First-principles data

ωB97X-D3(BJ) gives the protonolysis reaction SiBr4(g) + (CH3)2NNH2(g) → SiBr3NHN(CH3)2(g) + HBr(g) a d(Si-Br) for the reacting bond of reactant 1 of 2.18 Å, a Si–Br Mayer bond order in the first reactant (reacting bond) of 1.26, an atomic charge of Si in the first reactant from Hirshfeld population analysis of 0.25 e, a second reactant's reacting H–N bond length of 1.01 Å and a Mayer bond order of the second reactant's reacting hydrogen–nitrogen bond of 0.99.